An ordered monolayer of the carboxylic acid C7H6O2 (R-COOH → RCOO* + ½ H2, R = phenyl) on clean Cu(110) (3.19 molecules/nm², 2 per cell) was studied in rev-vdW-DF2 (remark: not checked against measurements), where its work function Φ of the uncoated substrate equals 4.73 eV.

the second transition state in the aqueous cleavage of the Si-Si bond of Si(OH)3-SiH2F (a cluster model of silicon) by water (3 further explicit waters, in pure water, associative path; at this point: Si-Si breaks and H transfer) was studied in B3LYP-D4/C-PCM, where its Si–Si distance to the leaving group equals 3.017 Å and its unsigned wavenumber of the imaginary mode equals 162 cm⁻¹.

Within r²SCAN+rVV10, RuCp2 adsorbed on bare tetragonal W2N(001), of the β-Mo2N type (molecularly adsorbed at 0.68 per nm²) (remark: partly dissociated, with a bond stretched by over 18%; the surface is metastable, as it has a lower form) is found to have a distortion energy of the surface on adsorption of 1.11 eV, an adsorbate preparation energy of 10.10 eV, an interaction term of the adsorption energy, with adsorbate and surface in their deformed geometries of -15.33 eV and a non-local van der Waals contribution to the adsorption energy of -1.23 eV.

P diffusion along the Σ5(310)[001] STGB in fcc Ir was studied in GGA-PBEsol (remark: the same calculation in r2SCAN missed its lab check), where its P interstitial(cy) migration barrier along [001] equals 1.77 eV and its P interstitial(cy) migration barrier along [1-30] equals 1.80 eV.

A vacancy of O next to interstitial H in hexagonal La2O3 (P-3m1) (charge +1, at a 6-fold site of O, D3d symmetry, local vibrational mode: the 2nd highest of 2, 2-fold degenerate) was studied in PBEsol at r²SCAN's lattice (remark: the H fills the vacancy), where its harmonic wavenumber for a supercell of 70 lattice sites with single-k-point sampling equals 676 cm⁻¹.

Within DD-PBE0 on HSE06 geometries, C on N's site next to Ca on Al's site in wurtzite AlN (P63mc) (charge +1, spin 1/2, about Cs symmetry) (remark: this charge is never the stable one) is found to have a sum of Al atomic spin populations of 0.00 electrons, a sum of C atomic spin populations of -0.01 electrons, a sum of Ca atomic spin populations of 0.05 electrons and a sum of N atomic spin populations of 0.96 electrons.

Within r²SCAN ΔSCF, Cl on O's site next to Si on Zr's site in monoclinic ZrO2 (P21/c) (charge -1, on the O site with 3 Zr at 2.05 to 2.16 Å, atom: Si with 3 O at 1.68 to 1.78 Å, part of the defect) (remark: such values missed their lab check; the frozen core may make Si's shifts 10 to 20% too large) is found to have a Si 2p BE shift referenced to the silicon-on-zirconium defect with charge 0 of -1.94 eV, an initial-state term of ΔE_B(Si 2p) (reference: Si on the Zr site, defect charge 0) of -1.36 eV and a core-hole screening contribution to the Si 2p binding-energy shift with respect to substitutional Si_Zr with charge 0 of -0.58 eV.

aqueous-phase Si-N cleavage by HF + HCl in Si(OH)3-NHSi(OH)3 (SiN cluster model) (3 extra explicit H2O, [preassociated etchant] = 1 M, associative mechanism) was studied in ωB97M-V/SMD//B3LYP-D4 (remark: this method missed its lab check), where its electronic energy of the reactant complex relative to the isolated reactants equals -69.3 kJ/mol, its electronic energy ΔE of transition state 1 (hydrogen transfer and Si–F bond formation) referenced to the free reactants equals -65.3 kJ/mol, its electronic energy of the adduct intermediate relative to the separated reactants equals -125.8 kJ/mol, its ΔE_elec of the Si–N bond-breaking transition state TS2 vs. separated reactants equals -108.5 kJ/mol and its electronic energy of the exit-channel complex relative to the separated-reactant asymptote equals -160.5 kJ/mol.

Within BEEF-vdW on rev-vdW-DF2 geometries, an ordered monolayer of the thiol C8H18S (R-SH → RS* + ½ H2, R = octyl) on clean Nb(110) (3.72 molecules/nm², 2 per cell) (remark: this kind of calculation missed its lab check; such changes were mostly too negative) is found to have a Φ_coated − Φ_uncoated of -1.79 eV.

Within r²SCAN, an O vacancy with added 2 F near the interface of SiO2 on Si(001) (model 2) (5.2 Å into the amorphous SiO2 from interface 1) (remark: one site in one model; not checked against measurements) is found to have a total detachment energy of 2 F to free atoms at unchanged charge state 0 of 11.67 eV, an energy to remove 2 F atoms to the free-atom limit, Fermi level at the top of the Si valence band of 11.67 eV, a binding energy w.r.t. 2 gas-phase F atoms (positive when bound), mid-gap Fermi level of Si of 11.67 eV and a binding energy vs. 2 free F atoms (bound if > 0), Fermi energy at the conduction-band minimum of Si of 11.67 eV.

Within r²SCAN, a free-standing 0.71 nm thick (111) film of Ag (Fm-3m) (3 atomic layers, with 6.9 Cl atoms/nm² adsorbed in an ordered layer on the top face) (remark: not checked against measurements; the adsorbed atoms are so close that they probably repel and overlap) is found to have a [E(slab + n Cl) − E(slab) − (n/2) E(Cl2)]/n without ZPE of -1.24 eV.

Within RPBE//rev-vdW-DF2, the surface reaction Al(CH3CH(CH2)CH3)3F(ads) → Al(CH3CH(CH2)CH3)3(ads) + F(ads) on RuAl(100) with Al termination (remark: this method puts whole depositions too far uphill) is found to have a reaction energy with each species adsorbed separately of 0.53 eV.

Within r²SCAN molecular dynamics, the recoil ejection of TiCl from the surface of clean TiN(100) surface after addition of 8.4 Cl/nm² (one run with TiCl recoiling as a unit at an initial 10.87 eV along the outward normal, bound to the surface by 5 Ti–N bonds, its Ti starting 2.21 Å below the uppermost atom, 0.71 nm² supercell at 0 K) is found to have a mag. moment on the TiCl (atomic spheres, 89.16 fs) of 1.54 Bohr magnetons, a mag. moment on the TiCl (atomic spheres, 105.13 fs) of 1.61 Bohr magnetons, a mag. moment on the TiCl (atomic spheres, 121.13 fs) of 1.71 Bohr magnetons, a mag. moment on the TiCl (atomic spheres, 140.78 fs) of 1.86 Bohr magnetons, a mag. moment on the TiCl (atomic spheres, 166.04 fs) of 1.98 Bohr magnetons and a mag. moment on the TiCl (atomic spheres, 194.11 fs) of 1.96 Bohr magnetons.

A Sb_i center in tantalum(III) nitride (P-6m2, No. 187) was studied in r²SCAN (remark: not checked against measurements; it pushes an atom of N off its site), where its heat of solution of Sb from bulk antimony equals 14.80 eV.

Within r²SCAN, an In atom (with a share of the trapped electrons; neighbours O at 2.15, 2.26, 2.28 and 2.31 Å; nearest metal Zn at 2.63 Å; 3.48 Å from the defect) at interstitial H (charge -1; as a hydroxyl; nearest metals Zn at 2.5 Å, Zn at 2.5 Å, In at 2.6 Å, In at 2.9 Å and In at 3.1 Å) in amorphous oxide of In and Zn in the atomic ratio 1:1 (remark: such values missed their lab check, which had only other elements; a learned potential made the glass; it may ionize in a larger cell; metals trap two of the electrons, and in HSE06 such forms are almost never as stable as charge +1; includes a lasting rearrangement of the glass) is found to have a C_Q (e²qQ/h) of ¹¹⁵In of -231 MHz and an electric field gradient asymmetry parameter of 0.24.

Within HSE06 on r²SCAN geometries, an O atom (bonded to 1 In, 1 Ga and 1 Zn; 3.55 Å from the defect) at an O vacancy (charge +2; the missing O was bonded to 3 In and 1 Zn; nearest metals Zn at 2.0 Å, In at 2.2 Å, In at 2.6 Å, Zn at 2.8 Å and In at 3.2 Å) in a-In–Ga–Zn–O with cation ratio In:Ga:Zn = 2:1:2 (remark: such values missed their lab check; a learned potential made the glass) is found to have a NQCC C_Q for ¹⁷O of 4.44 MHz.

Within r²SCAN molecular dynamics, the N recoil in gallium mononitride (P63mc, No. 186) (wurtzite phase, primary knock-on atom with 4 Ga nearest neighbors, 192-atom simulation cell, T = 0 K, initial velocity along [0.11 0.08 -0.19 -1], 10° from the vector to a nearest neighbor, aimed 0.3 Å wide of the Ga atom 1.9 Å ahead, one 32.6 eV recoil event) is found to have a final N_vac(Ga) of 0.00, a final N_vac(N) of 1, a final N_int + N_off-site + N_antisite of 2, a number of atoms relocated to another lattice site of their own species of 0.00 and a final displacement of the primary knock-on atom of 4.1 Å.

gaseous MgCpPh (name: (cyclopentadienyl)(phenyl)magnesium) was studied in binary-encounter-Bethe (BEB) theory on Hartree-Fock orbitals with an ωB97M-V threshold (remark: not checked against measurements), where its total EI cross section (10 eV) equals 0.935 Å², its total EI cross section (12 eV) equals 2.77 Å², its total EI cross section (15 eV) equals 5.52 Å², its total EI cross section (20 eV) equals 10.9 Å², its total EI cross section (30 eV) equals 18.8 Å² and its total EI cross section (50 eV) equals 25.1 Å².

Within r²SCAN+rVV10, the reaction Ge-Ge + H2O → Ge-OH + H-Ge of one molecule with one Ge-Ge bond in GeSe in non-crystalline form (one typical bond, r = 2.56 Å, attacked Ge with CN_Se = 1 and CN_Ge = 2, leaving Ge with CN_Se = 1 and CN_Ge = 3, leaving-atom angles to the bond 98°/128°/132°) (remark: barely checked against measurements; a learned potential made the glass; probably about 0.2 eV too low, to judge by coupled cluster on molecules; the attacked bond doesn't fully break; includes a lasting rearrangement of the glass) is found to have an E(TS) − E(free molecule) − E(empty glass) of 1.60 eV.

An O_As-H_i pair in ZB gallium monoarsenide (spin state with total moment 0 μB for defect charge +2 and 1 μB for defect charge +1) was studied in HISS (remark: one charge is never the lowest (negative U)), where its mass-weighted structural difference ΔQ = (Σ m_i ΔR_i²)^½ between charge states +2 and +1 equals 4.38 amu^½ Å and its largest atomic displacement between the +2 and +1 charge states equals 0.85 Å.

an O vacancy with added N near the interface of amorphous Al2O3 on monolayer WSe2 (1.7 Å into the amorphous Al2O3 from interface 1) was studied in r²SCAN+rVV10 (remark: one site in one model; one charge is only metastable; the same calculation in HSE06 missed its lab check), where its thermodynamic charge transition level ε(+1/0) relative to the valence band maximum of monolayer WSe2 equals -0.72 eV and its thermodynamic charge transition level ε(0/-1) relative to the valence band maximum of monolayer WSe2 equals -0.38 eV.

Within r²SCAN, an O vacancy near the interface of SiO2 on the polar faces of Al0.25Ga0.75N (interface 2 between Al0.25Ga0.75N (N face, (000-1)) and amorphous SiO2, 1.4 Å into the SiO2, 2 Si nearest neighbours, E_F at VBM (Al0.25Ga0.75N), with respect to O2 molecules) (remark: one site in one model; not checked against measurements) is found to have a formation energy for a defect charge of +1 of 4.17 eV and a formation energy for a defect charge of 0 of 5.03 eV.

Within r²SCAN+rVV10, polar orthorhombic (Pca21) HfO2 with Lu on 6.25% of the cation sites and compensating vacancies on 1.56% of the O sites ((111) film at -2% biaxial strain, one quasi-random Hf30Lu2O63 cell, single domain, axis 1 the long one and 3 along the polarization as counted from fluorite) is found to have a clamped-ion e33 of 0.59 C/m2, an internal-strain part of the piezoelectric stress constant e33 of -2.16 C/m2 and an elastic constant C33 without internal-strain relaxation of 469 GPa.

Within LDA, Sr/Hf co-substituted wurtzite AlN with cation-site fractions of 12.5% Sr and 12.5% Hf (zero external stress, random alloy modelled by one Al36Sr6Hf6N48 SQS) is found to have a stiffened longitudinal acoustic velocity along c of 7.58 km s⁻¹.

initially bare 4H-SiC(11-20), after adsorbing 1.9 H per nm² (1.07 nm² cell) was studied in r²SCAN+rVV10, where its number of broken back bonds per cell equals 0.

gaseous SiH2(PH3) (name: dihydrido(phosphine)silicon) was studied in r²SCAN-D4//ωB97X-D3(BJ) (remark: not checked against measurements), where its EA (adiabatic, anion made up of loosely associated fragments) equals 0.33 eV and its vertical detachment energy of the anion (weakly bound fragments) equals 1.49 eV.

Within r²SCAN with HSE06 band edges, Ni on Si's site in HfSiO4 (I41/amd) (remark: a charge may not be stable; a lower state may be missing; the carriers may be the host's own; this method missed its lab check) is found to have a maximum stable charge state of 2 e.

Within RPBE//rev-vdW-DF2, the reaction SiClOCH(CH3)2* → SiOCH(CH3)2* + Cl* on Si/Ti-terminated C54-TiSi2(131) (axes a < b < c) (remark: no saddle, and the path may rise further) is found to have a top of the proposed energy profile, referenced to the adsorbed reactant of 0.03 eV.

a Si vacancy near the SiO2 interface on both polar faces of 4H-SiC (model 3) (depth 3.2 Å in 4H-SiC from interface 1, Si-face (0001) 4H-SiC/SiO2, 4-fold C-coordinated site) was studied in HSE (remark: one site in one model; this method missed its lab check), where its isotropic C-13 hyperfine coupling of the atom with the largest spin density, charge state -1 equals 24.2 MHz.

the surface step AlH2(CH3)* → AlH2* + CH3* on aluminum/copper-terminated θ-CuAl2(101) was studied in harmonic transition-state theory on rev-vdW-DF2 (remark: this method missed its lab check on barriers), where its log10 of the rate constant of the forward reaction in s⁻¹ at 200 °C equals 6.6, its log10 of the rate constant of the forward reaction in s⁻¹ at 300 °C equals 7.6, its log10 of the rate constant of the forward reaction in s⁻¹ at 400 °C equals 8.4, its log10 of the backward rate constant in site⁻¹ s⁻¹ at 300 °C and unit coverages equals 9.2 and its log10 of the reactive sticking probability at 300 °C equals 0.0.

Within rev-vdW-DF2, scission of surface-bound CH2CNCCH into surface-bound CHCN and CH2C on the Co/Si termination of CoSi2(110) (remark: not checked against measurements) is found to have a reaction energy with each species adsorbed separately of 0.34 eV.

Within a collision-limit estimate on r²SCAN-D4//PBE0-D3(BJ), the gas-phase reaction W(PF3)3 → W(PF3)2 + PF3 (remark: not checked against measurements) is found to have an upper-limit estimate of log10(k_∞ / s⁻¹) at T = 200 °C of -10.9, an upper-limit estimate of log10(k_∞ / s⁻¹) at T = 300 °C of -5.3 and an upper-limit estimate of log10(k_∞ / s⁻¹) at T = 400 °C of -1.5.